DFT results

| Crystal | Space group | Method | Remark | Bulk modulus [GPa] |
|---|---|---|---|---|
| Sr3CdS4 | Pm-3m | GGA-PBEsol | - | 57 |
| LiMgLaPd2 | #119 | HSE06 | - | 62 |
| LiGaSeS | I212121 | SevenNet-0 (machine-learned potential) | - | 35 |
| PbCd3TeSSe2 | Cm | GGA-PBEsol | - | 29 |
| ZrAuIn | #186 | HSE06 | - | 108 |
| Ta2CoAl3 | #166 | MACE-MPA-0 (machine-learned potential) | - | 179 |
| Mg2CoAg | #123 | r²SCAN | doubtful: a missing or small moment may come from starting with too little spin, or none | 86 |
| Hg2MgSSe2 | #156 | GGA-PBEsol | - | 52 |
| BaHfAs2O8 | C2/m | GGA-PBEsol | - | 51 |
| MgZn6O7 | R3m | PET-OMat-S (machine-learned potential) | - | 126 |
| Zr5Ni3 | #123 | r²SCAN | - | 126 |
| CdGe2SiP4 | Fmm2 | GGA-PBEsol | - | 58 |
| Ba3Zr2PbO9 | #164 | MACE-MPA-0 (machine-learned potential) | - | 132 |
| ZrMoSeTe3 | P3m1 | rVV10 | - | 37 |
| KAlSe2O8 | #12 | SevenNet-0 (machine-learned potential) | - | 33 |
| W2Mo2SeS7 | #1 | PET-OMat-S+D3(BJ) (machine-learned potential) | - | 57 |
| Sr3SSe2 | #164 | PET-MAD-S 1.6 (machine-learned potential) | - | 47 |
| ScInAuAl | Pmmm | HSE06 | - | 94 |
| Gd3As2Bi | P-3m1 | GGA-PBEsol | - | 70 |
| TiFeCoAl | #216 | GGA-PBEsol | - | 207 |
| CaIrAl3 | I4mm | PET-OMat-S (machine-learned potential) | - | 78 |
| Mo3Ni | #223 | MACE-MPA-0 (machine-learned potential) | - | 279 |
| In2Ga2AlN5 | R3m | PET-OMat-S (machine-learned potential) | - | 145 |
| Al5PAs4 | I-4m2 | GGA-PBEsol | - | 75 |
| Rb2PdF3Cl | Amm2 | SevenNet-l3i5 (machine-learned potential) | - | 13 |
| TiCu2 | #191 | MACE-MPA-0 (machine-learned potential) | - | 147 |
| Sc2Se2Te | Immm | LDA | - | 51 |
| SrCu2Al | #194 | PET-OMat-S (machine-learned potential) | - | 52 |
| Ca3GaO | #221 | LDA | - | 62 |
| SrCoO6Br | #149 | LDA+U | - | 128 |
| Ga4N2PSb | Cm | GGA-PBEsol | - | 41 |
| Y3Ru2Ga | #123 | PET-OMat-S (machine-learned potential) | - | 87 |